crystal  space group  functional  remark  energy relative to the Fd-3m order [meV/atom]
Nb1 Ta1  Pmm2  WC  doubtful: it includes the strain energy of another functional's geometry  -1.050
Ti1 W1  P4$_2$/mmc  MACE-MPA-0 (machine-learned potential)  -  15.24